First-principles data

A pair made of an As substitutional on Si and a Si vacancy defect (As_Si–Vac_Si) in low quartz (silicon(IV) oxide) (charge state -3) was studied in DFT (r2SCAN), where its Bader charge of O (mean over 2 atoms 4.6 Å from the defect's centre) equals -1.58 e, its Bader charge of O (one atom 5.0 Å from the defect's centre) equals -1.37 e, its Bader charge of O (one atom 5.2 Å from the defect's centre) equals -1.38 e, its Bader charge of O (one atom 5.5 Å from the defect's centre) equals -1.40 e, its Bader charge of O (one atom 5.9 Å from the defect's centre) equals -1.60 e and its Bader charge of Si (one atom 5.9 Å from the defect's centre) equals 3.18 e.
Within r2SCAN on r2SCAN+rVV10 geometries, a surface O atom (bonded to 2 Hf, and to Hf of the adsorbate; 0.6 Å below the adsorbate-free surface's top heavy atom) beside the adsorbed product of the step O-H* + HfCl4 → O-HfCl3* + HCl on OH-terminated m-HfO2(-111) (terminal OH: 2.3 nm⁻², bridging OH: 2.3 nm⁻²) (adsorption density 0.76 nm⁻²) (remark: the product may have lower forms) is found to have a Bader charge of O (ground state) of -1.27 e and a Bader charge of O (with the core hole, counting its charge) of -0.78 e.